Computed values

Calculations on Zn substituting for Ga (site 2 of 2) in In3GaO6 [R-3] (1 in 4) with vdW-DF2 yield a net spin moment of the cell of 0.999 μB and a largest spin moment on one atom of 0.084 μB.

With r²SCAN+rVV10, we obtain for a 2D slab of HfMoSn3Se10 [Cm] (1 layer) a cleavage energy of 0.30 J/m2.

With r2SCAN meta-GGA, we obtain for ordered Mg0.2Cd0.2Hg0.6Te [Imm2] a hole mass (harmonic mean over directions) of 0.108 m_e.

With SOGGA, we obtain for the (110) surface of CoNiCuAl3 [P4mm] (4.1 Å film) a magnetic moment of 0.09 μB/atom.

Calculations on Ti2InN [P63/mmc] with MS1 yield a density of states within about 0.4 eV of the Fermi level of 0.499 states/eV per atom.

Calculations on Ni2Se3 [R-3] with MACE-MPA-0 (machine-learned potential) yield a volume of 17.8 Å³/atom.

With GGA-PBEsol, we obtain for a neutral Cd vacancy (site 2 of 3) in Cd3Hg4ZnTe8 [Pm] (32-atom cell, from the pure elements) a formation energy of 2.10 eV.

Calculations on MgZrNi2Bi2 [I-42d] with r2SCAN meta-GGA (remark: doubtful: the gap is so narrow that the bands may be inverted) yield a hole mass (harmonic mean over directions) of 0.216 m_e.

With GGA-PBEsol, we obtain for the (100) surface of MnFe3PtNi3 [Imm2] (8.9 Å film) a surface energy of 2.58 J/m2.

With r2SCAN meta-GGA, we obtain for Ti substituting for Al (next to 2 As and 2 P) in Al3PAs2 [Imm2] (1 in 15) a net spin moment of the cell of 1 μB and a largest spin moment on one atom of 0.849 μB.

Calculations on neutral Vac_Pt (12-fold site) in LaPt3B [Pm] (30-atom cell) with HSE06 hybrid DFT yield a density of states within about 0.4 eV of the Fermi level of 0.188 states/eV per atom.

Calculations on a neutral O vacancy (2-fold site) in Sr3Ta2O8 [R-3m] (52-atom cell, from the pure elements) with SevenNet-0 (machine-learned potential) yield a formation energy of 6.01 eV.

With GGA-PBEsol, we obtain for La4FeCo3Sn4N4 [I-42m] a formation energy of -0.62 eV/atom.

Calculations on B2 RuAl [Pm-3m] with DFT-LDA yield a density of states within about 0.4 eV of the Fermi level of 0.736 states/eV per atom.

With HSEsol, we obtain for the (10-11) surface of MgCrO3 [R-3] (8.2 Å film) an ionization potential of 5.29 eV.

With optB88-vdW, we obtain for TiNb2Mo [Fm-3m] a density of states within about 0.2 eV of the Fermi level of 1.481 states/eV per atom and a mean Fermi velocity of 4.468 10⁵ m/s.

With BEEF-vdW, we obtain for neutral Vac_Sc in ScNi2Si [P63/mmc] (32-atom cell) a density of states within about 0.4 eV of the Fermi level of 0.579 states/eV per atom.

With r2SCAN meta-GGA, we obtain for neutral Vac_Se (site 1 of 3) in Sc6PtSe5 [C2/m] (36-atom cell, from the pure elements) a formation energy of 4.62 eV.

Calculations on CdAlAsSe [R3m] with r2SCAN meta-GGA yield a volume of 25.4 Å³/atom.

Calculations on Fe_Al in gamma titanium aluminide (1 in 16) with GGA-PBEsol yield a density of states within about 0.4 eV of the Fermi level of 0.873 states/eV per atom.

With r2SCAN meta-GGA, we obtain for Si substituting for In in chalcopyrite AgInSe2 [I-42d] (1 in 10) a lattice constant a of 6.129 Å, a lattice constant c of 11.86 Å, a mean distance from the doped site to its 4 nearest neighbours of 2.323 Å and a change in volume per atom of -0.844 %.

Calculations on Sr2TiAlO6 [Fm-3m] with GGA-PBEsol yield a density of states within about 0.4 eV of the Fermi level of 0.471 states/eV per atom.

With SOGGA, we obtain for A15 V3Al a density of states within about 0.4 eV of the Fermi level of 1.513 states/eV per atom.

Calculations on the (001) surface of Ca2Pd2Au3 [C2/m] (19.2 Å film) with HISS (remark: doubtful: it includes the strain energy of another functional's geometry) yield a surface energy of 1.02 J/m2.

Calculations on Ru substituting for Ir in IrSn [P-3m1] (1 in 18) with GGA-PBEsol yield a substitution energy of 0.67 eV.

With HSEsol, we obtain for La2Ni3RhGe4 [C222] a density of states within about 0.4 eV of the Fermi level of 0.453 states/eV per atom.

With r²SCAN+SOC, we obtain for Bi_Te in Cu3NiTe4 [P-43m] (1 in 16) a density of states within about 0.4 eV of the Fermi level of 0.710 states/eV per atom.

With GGA-PBEsol, we obtain for the (10-10) surface of BaTiV2O8 [P-3m1] (14.3 Å film) a surface energy of 1.12 J/m2.

Calculations on the (100) surface of CaAg2SiSe4 [I222] (3.5 Å film) with GGA-PBEsol yield a calculated smallest direct gap of 2.061 eV.

With SOGGA, we obtain for neutral Ni_Ga in La2Ni2Ga [Cmmm] (30-atom cell) a density of states within about 0.4 eV of the Fermi level of 0.807 states/eV per atom.

With HSE12s, we obtain for a 2D slab of ordered In0.5Ga0.5Se [Pmma] (1 layer) an ionization potential of 6.36 eV.

With HSE06 hybrid DFT, we obtain for As_Pd in Pd3In7 [Im-3m] (1 in 12) a substitution energy of 2.41 eV.